First-principles data

Q: What does the study of a defect (r2SCAN+rVV10, against HSE06's band edges) give for Ag on Cd's site in Cd7ZnTe8 (F-43m)?
A: The defect formation energy at mid-gap under the most favorable growth conditions is 0.25 eV and the E_form (lowest-energy defect site, midgap E_F, growth conditions favouring the defect) is 0.25 eV.

Q: What does r2SCAN, without spin-orbit coupling, averaged at 300 K, over all directions give for CaZn₂N₂ (P3̄m1)?
A: The average hole effective mass is 0.72 m_0.

Task: estimate the r2SCAN meta-GGA result for NbMoBN (Cmcm).
Answer: ΔH_f -0.91 eV atom⁻¹

Q: What does r2SCAN meta-GGA give for La₆Au₈Zn₃ (Pm) (spin-unpolarized)?
A: The mass density is 10.30 g/cc, the E_coh is 4.00 eV atom⁻¹ and the D(E_F) is 0.719 per eV per atom.

As measured, V8C7 (P4332) has a density of 5480 kg/m³ (cubic).
Q: What does r2SCAN meta-GGA give for V₈C₇ (P4₃32)?
A: The mass density is 5.71 g/cc, the energy relative to the most stable decomposition products is 3 meV atom⁻¹, the E_coh is 6.69 eV atom⁻¹ and the D(E_F) is 0.51 per eV per atom.

Task: estimate the RPBE result for the (101̄1) surface of HoGa₂ (holmium digallide) (P6/mmm) (remark: on (10−11), C nearest to Ga, O to Ga and Ho).
Answer: DFT-RPBE energy of side-by-side CO₂ dissociation products -1.00 eV

Task: estimate the r2SCAN+rVV10 result for PrIrCl (P-3m1).
Answer: atomic volume 26.3 Å³/atom

Task: estimate the r2SCAN meta-GGA result for Y₁₁Rh₄In₉ (Cmmm).
Answer: atomic volume 24.3 Å³/atom

Q: What does r2SCAN+rVV10 give for Hg₅In₂Se₈ (I4̄m2)?
A: The E_form of the lowest-energy stoichiometric antisite pair is 0.05 eV.

Task: estimate the HSE06 hybrid DFT result for AlTaO4 (Cmmm).
Answer: computed energy gap 3.55 eV

Task: estimate the r2SCAN meta-GGA result for the (20-1) surface of Ni3SiB (C2/m) (no spin).
Answer: surface energy 1.92 J/m^2

Q: What does r2SCAN meta-GGA give for Li₂HfF₆ (lithium hexafluorohafnate) (P3̄1m)?
A: The incompressibility is 67 GPa.

Task: estimate the r2SCAN+rVV10 result for Sm₁₆YbZn₇Sb₃₂ (I4̄2m) (remark: 4f moments left out; the magnetic order is undecided).
Answer: magnetic moment per atom 0.00 μB/atom

Task: estimate the r2SCAN meta-GGA result for the (20-21) surface of FeCo6Ge (P-6m2).
Answer: surface energy 1.91 J/m^2

Q: What does the study of doping limits (r2SCAN, against HSE06's band edges) give for Ge₂BP (I4̄2d)?
A: The n-type pinning energy below the CBM is -0.39 eV, the E_pin(p-type) − E_VBM is 0.04 eV and the larger of the doping-limit offsets E_C − E_lim(n) and E_lim(p) − E_V is 0.04 eV.

Q: What does r2SCAN+rVV10 give for the (010) surface of HfZr₃S₆ (C2/m)?
A: The E_vac − E_F is 4.06 eV.